First-principles data

PtTe₅, (100) surface slab, approximately 10 Å thick by mTASK -> work function Φ 4.51 eV
InSb-IV (#63) by HSE12 -> average DOS within approximately ±0.4 eV of the Fermi level 0.268 states/eV per atom
AsNbO₄ (#4) by HISS -> calculated widest band gap in the vicinity of the Fermi level 4.717 eV, calculated E_gap (HOMO-LUMO) 4.717 eV
4Hb-TaSe₂ (#194), Bi_Ta defect (site 1 of 2), 1 in every 16 substituted by HSE06+D3(BJ) (remark: doubtful: the cells may differ in a second way, such as a distortion that only some of them made, so their differences needn't come from the stated change) -> average DOS within approximately ±0.4 eV of the Fermi level 0.358 states/eV per atom
Sc₄Li₂AlGa₃ (#38) by HSE06 hybrid DFT -> calculated band gap E_g 0.00 eV
RbIF, (101) surface slab, approximately 8 Å thick, indexed in the ordered unit cell, with K on the outermost Rb sites by DFT (PBEsol) -> ionization energy 4.48 eV
HfN (#194), (10-10) surface plane, 13.5 Å thick by DFT (PBEsol) -> surface energy γ 2.40 J/m2
Ba₃FeO₄ (#167), Cu_Fe defect, 1 in every 4 substituted by r2SCAN meta-GGA -> net spin magnetisation per cell 13 μ_B, maximum local spin moment 3.223 μ_B